| Formula | Space group | Theory | Remark | Magnetic moment [μ_B/atom] |
|---|---|---|---|---|
| Nb4Si | P21/m | PBEsol | - | 0.00 |
| AgCrVO4 | P-1 | r2SCAN+U | the magnetic order is undecided | 0.57 |
| Ti2Mo3Al5 | Pmmm | r2SCAN | - | 0.00 |
| TlNi2Te3 | P-3m1 | r2SCAN+rVV10 | - | 0.00 |
| Al2SeO6 | P42/mnm | HSE06 | - | 0.00 |
| CrNiSi2 | Pnnm | r2SCAN | - | 0.00 |
| Sc4B3Bi | P3m1 | r2SCAN | the magnetic order is undecided | 0.07 |
| Mo11P | P-3m1 | r2SCAN | - | 0.00 |
| ZrV2O5 | Cmcm | r2SCAN+U | the magnetic order is undecided | 0.50 |
| Sc2SbTe5 | P1 | r2SCAN+rVV10 | - | 0.00 |
| Ho2(SO4)3 | P2/c | r2SCAN+rVV10 | 4f moments left out | 0.00 |
| TiW6O2N10 | C2/m | HSE06 | - | 0.00 |
| HfTi5Cr6Ge6 | Amm2 | r2SCAN | - | 0.60 |
| Bi2WTe5 | P3 | r2SCAN+rVV10 | the magnetic order is undecided | 0.00 |
| Ti2SiN4 | Pbam | r2SCAN | - | 0.00 |
| ordered MgFeSn0.5Ge0.5 | P4mm | PBEsol | - | 0.00 |